Computed values

* indium gallium zinc oxide (P2/m), Cr substitutional on Ga, Ga and Zn ordered in rows, charge +1, spin 1, about Cs symmetry, nucleus: Cr with 5 O at 1.75 to 2.09 Å, part of the defect and with the most spin: DD-PBE0 on HSE06 geometries Voronoi atomic spin population ρ 1.944 electrons
* low-cristobalite SiO$_{2}$ (101) facet terminated by single silanols at 4.9/nm², Cl atom (in Cl2HHfSe; bonded to Hf; one of 2 alike) of the adsorbed product of the step O-HfCl3* + H2Se → O-HfCl2(SeH)* + HCl (earlier: HfCl4 binds at O-H and loses Cl as HCl), areal coverage of 0.61 per square nanometer: PBEsol ΔSCF on r²SCAN+rVV10 geometries (remark: its lab check passed, but had no case like this; the product may have lower forms) chlorine 2p3/2 ionisation energy referred to the adsorbate-free surface's vacuum level after calibration against a single measured line 204.66 eV
* 2×1-reconstructed Si(001) with all other surface sites terminated by H, reaction SnCl2(g) → SnCl2* (addition to dangling bonds; the Sn atom bridges the two sites) at the two atoms of one dimer (bare Si and bare Si), A$_{cell}$ = 2.36 nm²: r²SCAN+rVV10 (remark: this method missed its lab check on barriers; no saddle was found; the barrier from the intact adsorbed state is unknown) activation barrier (from the start of the path) 0.00 eV
* monoclinic hafnium dioxide, interstitial Fe, charge +3, spin 3/2, about Ci symmetry, nucleus: Hf with 7 O at 2.04 to 2.29 Å, 3.8 Å from the atom with the most spin, mean of 2 alike: DD-PBE0 on HSE06 geometries (remark: hardly checked against measurements for such a metal; the isotropic part lacks core polarization) isotropic component of the ¹⁷⁷Hf hyperfine tensor 1.22 MHz, dipolar ¹⁷⁷Hf hyperfine coupling constant T (A∥ = a$_{iso}$ + 2T) 0.15 MHz
* the reaction Ru(cymene)(chd)* → Ru(cyclo[C(CH(CH3)2)CHCHC(CH2)CHCH])(chd)* + H* on Ru(0001) precovered with 10.1 H per nm², 1.59 nm² cell, chd: 1,3-cyclohexadiene, cymene: p-cymene: rev-vdW-DF2 (remark: this method missed its lab check on clean surfaces' barriers; the search may have missed a lower arrangement of the layer; any barrier to entering the layer is left out) transition-state energy referenced to the vapor-phase reactant -1.04 eV
* anatase TiO$_{2}$:Ce (1 Ce_Ti per 16 f.u.), stress-free, space group C2, the ideal anatase cell's axes a ≤ b: LDA (remark: the same calculation in PBEsol on the r2SCAN+rVV10 structure missed its lab check) optical dielectric constant along the a axis 6.85, ε$_{∞}$ (E ∥ b) 6.85, cc component of the high-frequency dielectric tensor ε$_{∞}$ 6.25